First-principles data

PBEsol+SOC predicts that Cu3Ti2Hf (P-3m1) (with the lattice vectors of HfTi2Zn3) has a magnetization M of 0.42 μB per atom. GGA-PBEsol predicts that Si5C3Ge2 (I-4m2) (-1.6% equibiaxial strain in (001)) has a strain perpendicular to the (001) plane of 1.312 %. r²SCAN gives Zn3Ba (P4/mmm) a lowest zone-center optical phonon frequency (negative if imaginary) of 72.20 cm^-1. HSEsol predicts that NbTaSr2F14 (Pm) (remark: doubtful: it includes the strain energy of another functional's geometry) has a formation energy referenced to the P21/m phases of SrTaF7 and SrNbF7 of 0.002 meV per atom. BEEF-vdW predicts that Ga4In2N4SbAs (C2) has an average volume per atom of 19.6 Å³/atom. r2SCAN+D4 predicts that POCl (P4/nmm) has an average volume per atom of 14.5 Å³/atom. PET-OMat-S (machine-learned potential) predicts that Ga5CuSc3 (P-62m) has an isotropic shear modulus μ (Hill approximation) of 50.66 GPa, an E_Hill of 126.8 GPa, an elastic constant C11 of 139.6 GPa, an elastic constant C12 of 61.16 GPa, an elastic constant C13 of 56.69 GPa and an elastic constant C33 of 138.1 GPa. SevenNet-0 (machine-learned potential) gives InAl3PSb3 (R3m) a ΔEf of -0.21 eV/atom. DFT-LDA gives GeSnS3Te (P3m1) an average volume per atom of 21.6 Å³/atom. MS0 predicts that Au2InSb (R-3m) has a ΔEf of -0.17 eV/atom. HSE predicts that Ti2Ni (I4/mmm) has an electronic DOS in a window of about ±0.2 eV centered on the Fermi energy of 0.525 states/eV per atom and a Fermi-surface average of vF of 5.023 10⁵ m/s. r²SCAN predicts that Li3ClIBr (Cc) has a relative permittivity εr (electronic contribution, averaged over directions) of 2.756 and an orientationally averaged refractive index in the long-wavelength limit of 1.660. HSE gives Cd4HgSSe4 (R3m) (+0.8% biaxial strain in the (0001) plane) a lowest zone-center optical phonon frequency (negative if imaginary) of 22.46 cm^-1. GGA-PBEsol predicts that SnInCu10 (C2/m) (-2.4% equibiaxial strain in (010)) has a lowest zone-center optical phonon frequency (negative if imaginary) of 37.21 cm^-1. evGW@r2SCAN predicts that Ba2InO3Br (P4/nmm) (+1% biaxial strain in the (001) plane) has a calculated band gap Eg of 3.59 eV. HSE gives rubidium dibromoiodide (P6_3/mmc) a calculated lowest direct band-gap energy E_dir of 3.106 eV. DFT-LDA gives niobium digermanide (I4/mmm) an average volume per atom of 15.6 Å³/atom. HSE predicts that Ag2Al2S3Te (C2) has an average volume per atom of 23.5 Å³/atom. GGA-PBEsol gives SrGeSn2O6 (Imm2) a density ρ of 6.303 g/cm³, an average nearest-neighbour interatomic distance of 2.093 Å, a unit cell dimension a of 5.629 Å, a cell length b of 7.840 Å, a lattice constant c of 5.895 Å and an average Ge-site bond length (5 nearest neighbors) of 2.315 Å. HSE gives SnAgLi2 (F-43m) an electronic DOS in a window of about ±0.2 eV centered on the Fermi energy of 0.235 states/eV per atom and a Fermi-surface average of vF of 11.61 10⁵ m/s. HSE gives CrMnTaS6 (Cm) (remark: doubtful: it includes the strain energy of another functional's geometry) a ΔEf of -0.87 eV/atom. PET-OMat-S+D3(BJ) (machine-learned potential) gives CdIn2GeAs4 (I-42m) a ΔEf of -0.09 eV/atom. GGA-PBEsol gives CaSrCl4 (P4/mmm) ((1,1) superlattice) a ΔEf of -2.50 eV/atom. HSE predicts that CuPtYLa (Amm2) (with the lattice vectors of LaYPtPd) has a calculated band gap Eg of 0.00 eV.